Calculated properties

At the rVV10 level, ScAs3Se6 (R3m) (on the lattice of ScSb3Se6) (remark: without LO-TO splitting) shows a top zone-centre optical mode of 240 1/cm.
According to N12-SX, TaWSe₂Te₂ (P3m1, trigonal) (+1% biaxial strain parallel to (0001)) has a DOS within ~0.2 eV of EF of 0.340 states/eV per atom.
At the r2SCAN level, PtCu (P6₃/mmc, hexagonal) shows a mean atomic volume of 14 Å^3/atom.
According to HSE06, KRhS2 (R-3m) has a mean atomic volume of 23 Å^3/atom.
At the LDA level, HfSeTe (P3m1, trigonal) (1.5 GPa) shows a DOS within ~0.2 eV of EF of 0.278 states/eV per atom.
According to PBEsol, YLuF₂Cl₄ (C2, monoclinic) has a total (electronic + ionic) dielectric constant of 11.
According to vdW-DF3-opt1, LiZnGe (F-43m) (remark: without LO-TO splitting) has a top zone-centre optical mode of 438 1/cm.
According to optB88-vdW, Na₂Pb₂S₃ (C2/m, monoclinic) has a calculated smallest direct gap of 1.314 eV.
According to PBEsol, AlGaNP (P1) (+0.75% uniaxial strain along [100]) has a mean atomic volume of 15 Å^3/atom.
According to PBEsol, La2ScInO (P4/mmm) has a calculated bandgap energy of 0.0 eV.
According to r2SCAN+SOC, AgAl₂AsSe₂ (I4̄m2, tetragonal) has a mean atomic volume of 24 Å^3/atom.
According to PBEsol, VCrB₄ (Pmmm, orthorhombic) has a mean atomic volume of 8 Å^3/atom.